Simulation summary

Sb-site-doped InSb (F-43m) with 4.5×10²⁰ As atoms per cm³ (3.12% of that sublattice), neutral dopant repeated periodically, cell clamped at the dopant-free r2SCAN+rVV10 lattice, SO coupling ignored by TASK on r²SCAN geometries (remark: not checked against measurements) -> shift of the valence band edge on doping (aligned at the host's cores) -0.020 eV, spectral weight kept by the valence band edge 99 %, share of the valence band edge on As 1.3 %, shift of the conduction band edge on doping (aligned at the host's cores) -0.082 eV, spectral weight kept by the conduction band edge 97 %, share of the conduction band edge on As 2.0 %
amorphous indium-zinc oxide (1:2 In:Zn), O atom (bonded to 3 In; 3.61 Å from the defect) at an O vacancy holding one H (charge +1; as H on metal; the missing O was bonded to 2 In and 2 Zn; nearest metals Zn at 2.0 Å, In at 2.1 Å, Zn at 2.1 Å, In at 2.5 Å and Zn at 2.9 Å) by r²SCAN (remark: such values missed their lab check; a learned potential made the glass) -> quadrupole coupling C_Q of ¹⁷O 5.01 MHz, field-gradient asymmetry η 0.18
trifluoroacetylacetone (enol) adsorbed on bare C54-TiSi2(001), associative (non-dissociative) adsorption at 0.64 nm⁻² by r²SCAN+rVV10 (remark: the thin slab distorts; the surface is metastable, as it has a lower form) -> shortest bond from adsorbate F to surface Ti 2.26 Å, shortest bond from adsorbate O to surface Ti 1.89 Å, shortest bond from adsorbate C to surface Si 2.05 Å, largest change in C-O bond length on adsorption 0.166 Å, largest change in C-C bond length on adsorption 0.126 Å, largest change in C-F bond length on adsorption 0.073 Å
cubic BN, copper at the boron position, net spin 2 μB at charge 0 and 1 μB at charge -1, in a metastable form at charge 0 by HSE06 (remark: such energies were too low in their lab check) -> vertical emission energy if radiative (electron capture at charge 0) 3.52 eV, vertical photoionization energy (electron release from charge -1) 4.31 eV, vertical emission energy if radiative (hole capture at charge -1) 1.48 eV, vertical photoionization energy (hole release from charge 0) 2.27 eV